Simulation summary

At the rev-vdW-DF2 level, CaLiP in #194 shows a bulk modulus of 53 GPa.

According to r2SCAN+D3(BJ)-ATM+SOC, MoTa$_4$Ti in #12 (+1.5% uniaxial strain along [100], other dimensions held) has a density of states within about 0.2 eV of the Fermi level of 1.232 states/eV per atom, an energy relative to the unstrained cell of 3.432 meV/atom and a uniaxial stress, positive in tension of 4.178 GPa.